First-principles data

DFT (PBEsol) predicts that Sc3Ru2Ni (P4/mmm) (remark: doubtful) has a DOS within ~0.2 eV of E_F of 0.391 states/eV per atom. AM05 gives Ba3Ag2Sn2 (C2/m) a DOS within ~0.2 eV of E_F of 0.599 states/eV per atom. DFT (PBEsol) predicts that Ir2Cu3 (R-3m) has a DOS within ~0.2 eV of E_F of 0.637 states/eV per atom, a Hill-averaged shear modulus G_H of 111.8 GPa, a VRH Young's modulus of 289.9 GPa, an elastic tensor component C11 of 458.9 GPa, an elastic tensor component C12 of 163.3 GPa and an elastic tensor component C13 of 133.7 GPa. DFT-LDA gives the (11-20) surface plane of La2PdCuGe2 (P-6m2) (8.6-Å-thick slab) a DOS within ~0.2 eV of E_F of 0.862 states/eV per atom. PBEsol+SOC predicts that ErCoSi2 (Cmcm) has a DOS within ~0.2 eV of E_F of 1.948 states/eV per atom, a highest spin moment of any atom of 2.415 Bohr magnetons and a maximum absolute local orbital moment of 3.370 Bohr magnetons. HSE03+SOC gives a sheet of TaTe2 (R3m) (layer count 1) a DOS within ~0.2 eV of E_F of 0.562 states/eV per atom. r2SCAN meta-GGA predicts that the (10-10) surface of YbCd2 (P63/mmc) (10.2 Å film) (remark: doubtful) has a DOS within ~0.2 eV of E_F of 1.939 states/eV per atom. r2SCAN meta-GGA predicts that the (100) surface plane of Au3CuIn (Pmmn) (8.3-Å-thick slab) (remark: doubtful) has a DOS within ~0.2 eV of E_F of 0.323 states/eV per atom.